According to binary-encounter-Bethe (BEB) theory on Hartree-Fock orbitals with an ωB97M-V threshold, gaseous BF(OH) (name: fluoro(hydroxo)boron) (remark: not checked against measurements) has an electron-impact ionization rate coefficient (Maxwellian electrons, kT = 2 eV) of 9.3e-17 m³/s, an electron-impact ionization rate coefficient (Maxwellian electrons, kT = 3 eV) of 6.4e-16 m³/s, an electron-impact ionization rate coefficient (Maxwellian electrons, kT = 5 eV) of 4e-15 m³/s and an electron-impact ionization rate coefficient (Maxwellian electrons, kT = 10 eV) of 2.2e-14 m³/s.
According to ωB97M-V/SMD//B3LYP-D4, the breaking of the Si-N bond by HF2⁻(aq) in SiN_x modeled as the cluster SiF3-NHSiH3 (3 additional explicit H₂O, etchant at 1 mol L⁻¹, associative reaction path) (remark: this method missed its lab check; ωB97M-V's Si-N barriers are far below those from measured etch rates) has a gas-phase electronic part of the Gibbs energy barrier at 25 °C of 30.2 kJ/mol, a continuum solvation part of the Gibbs energy barrier at 25 °C of 7.9 kJ/mol, a zero-point part of the Gibbs energy barrier at 25 °C of -8.1 kJ/mol, a thermal enthalpy part of the Gibbs energy barrier at 25 °C of 2.3 kJ/mol and an entropic (-TΔS) part of the Gibbs energy barrier at 25 °C of -6.5 kJ/mol.